Simulation summary

PET-MAD-S 1.6 (machine-learned potential) run on SnPb7S2Se4Te2 [I4/mmm, tetragonal] (remark: doubtful: the cell and its end members may not have kept one structure) finished: mixing energy relative to Sn4SSe2Te and Pb4SSe2Te in the P4/mmm structure = 8.087 meV/atom